Calculated properties

According to DFT (PBEsol), PdCo2Si6 (P-3m1) has a DOS near EF (about ±0.2 eV) of 0.255 states/eV per atom.
At the DFT (PBEsol) level, the tantalum chromium carbide Ta4CrC5 (R-3m) (-1% equibiaxial strain in (10-10)) shows a relative change in the (10-10) interplanar spacing of 0.664 %.
At the DFT (PBE) level, the magnesium zinc oxide Mg3ZnO4 (Cmmm) (remark: doubtful: it includes the strain energy of another functional's geometry) shows a heat of formation of -2.33 eV/atom.
At the DFT (PBE) level, the strontium niobium titanium oxide Sr2NbTiO6 (P4/mmm) shows a DOS near EF (about ±0.2 eV) of 0.211 states/eV per atom.
According to rSCAN, HfTiV2O8 (C222) has a magnetic moment of 0.17 μ_B/atom.
At the revTPSS level, the tantalum vanadium carbide Ta2VC3 (I4/mmm) (-0.75% equibiaxial strain in (001)) shows an average volume per atom of 10.3 Å^3/atom.
At the MEAM (force field) level, wurtzite AlN (P63mc) (+1.6% uniaxial strain along [0001], other dimensions held) shows a min. optical phonon freq. at Γ (imag. as negative) of 185.7 cm-1.
According to DFT (PBEsol), Ce (Fm-3m) (relaxed from fcc) (remark: doubtful) has a DOS near EF (about ±0.4 eV) of 2.987 states/eV per atom.
At the DFT (PBEsol) level, cubic elpasolite Cs2KYF6 shows an effective mass of electrons of 0.46 m₀.
At the DFT (PBE) level, NaGaSi2O6 (C2/c) (+2.25% uniaxial strain along [100], other dimensions held) shows a mean nearest-neighbor separation of 1.748 angstrom, a shortest Na–X distance (X in the first shell) of 2.428 angstrom and a maximum first-shell bond length around sodium of 2.462 angstrom.
At the MS2 level, a 2D form of lithium gallium iodide LiGaI4 shows an ionisation energy of 6.12 eV.
Experimentally, SnO2 (cassiterite, P42/mnm) has a density of 6.99 g/cm³ (pure material). According to DFT (PBE), cubic fluorite SnO2 has a calculated density of 7.336 g/cm3, a mean nearest-neighbor separation of 2.229 angstrom, an a of 5.148 angstrom and a mean distance d_avg of the 8 nearest atoms from the Sn site of 2.229 angstrom.